We ran PBEsol on the band of the Si-N stretch of NH2 bonded to Si (mixed with the motion of the slab's own bonds; one mode per cell) at the reacting site after the step N-H* + SiMe3(NMe2) → N-SiMe2(NMe2)* + CH4 on β-Si3N4(0001) surface terminated with 6.0 NH2 and 6.0 NH per nm² (cell area 1.5 nm²) (remark: such values missed their lab check in r2SCAN+rVV10; the product may have lower forms) and found that its ω_harm is 845 1/cm. We ran HSE06 on the Zn–Sn complex (Zn_Ga–Sn_In) in IGZO in P2/m (Ga and Zn ordered in rows, charge +1, spin 1/2, on the In site with 6 O at a mean 2.19 Å, about Cs symmetry, nucleus: O with 3 Zn at 1.97 to 1.98 Å and 1 Ga at 2.00 Å, 2.61 Å from the atom with the most spin) and found that its isotropic part of the ¹⁷O hyperfine tensor is -11.3 MHz, its uniaxial hyperfine constant b of the oxygen-17 nucleus (A∥ = a + 2b) is -14.3 MHz, its ¹⁷O NQCC is -1.99 MHz, its EFG asymmetry parameter η is 0.46, its net spin within the atom's Voronoi cell is 0.081 electrons and its net s-electron spin within the atom's projector augmented-wave sphere is 0.002 electrons. We ran HSE06-D3(BJ)//r2SCAN+rVV10 on the ligand transfer O* + SF4 → O-SF3* + F*, which hands F to a top Hf atom (originally bonded to 6 O) on bare (-111) surface of monoclinic HfO2 (1.31 nm² surface cell) (remark: not checked against measurements) and found that its ΔE from the separated reactants to the product is -1.88 eV and its ΔE_rxn (separated reactants → product, most favourable site found) is -1.96 eV. We ran transition-state theory on r2SCAN+rVV10 on the reaction SiH4(g) + Cl* → H* + SiH3Cl(g) (exchange with a surface group; the two bonds swap partners) at a surface Si atom on chlorine-terminated Si(001)-2×1 surface, in-plane strain +3.0% (positive = tensile) (2.51 nm² surface cell) (remark: not checked against measurements) and found that its log10 of the reaction rate per free site in s⁻¹ from the gas at 1 Torr and 400 °C is -7.6, its log10 of the reaction rate per free site in s⁻¹ from the gas at 1 Torr and 600 °C is -5.1, its log10 of the reaction rate per free site in s⁻¹ from the gas at 1 Torr and 800 °C is -3.5 and its log10 of the reaction rate per free site in s⁻¹ from the gas at 1 Torr and 1000 °C is -2.3. When bis(tert-butylimido)bis(dimethylamido)molybdenum adsorbed on a full inhibitor layer of aniline (bound by aniline + OH* → C6H6N* + H2O; 4.5 per nm²) on a-Al2O3 with an OH site density of 7.2 sites/nm² (1.11 nm² supercell) is calculated with r2SCAN+rVV10 (remark: crowded by its periodic images; one patch of a glass that a learned potential made; the slab has a lower form), the nearest-neighbour distance from the molecule's Mo to inhibitor H is 3.18 Å, the z(Mo, precursor) − z(top heavy atom, undisturbed layer) is 3.9 Å and the Bader net charge of the adsorbate is 0.01 e. We ran HSE06 on r2SCAN+rVV10 geometries on an antiparallel bilayer of SnS2 in AbC AcB stacking (under a vertical pressure of 2 GPa, sites lettered from the bottom, anions in capitals) (remark: not checked against measurements) and found that its change in average atomic-site electrostatic potential from the bottom layer to the top layer is 18.4 mV. We ran CCSD(T)//ωB97X-D3(BJ) on the gas-phase dissociative electron attachment e⁻ + LaH(vinyl)2 → LaH(vinyl)⁻ + C2H3 (remark: not checked against measurements; spin-contaminated) and found that its E_th (thermochemical, 0 K) is 2.54 eV. When an interstitially incorporated O2 molecule in amorphous indium-zinc oxide (In:Zn molar ratio of 2:1) (void-adjacent site, q = 0 geometry: triplet O2, no metal bond on one O, d(O–In) = 2.56 Å for the other, E_F = E_CBM, referenced to gas-phase O2) is calculated with r2SCAN (remark: a learned potential made the glass; not checked against measurements, and a related check on crystals missed; without dispersion; one site in one model; in a larger cell the conduction band may take its electrons), the charged-state formation energy (q = -1) is 0.99 eV.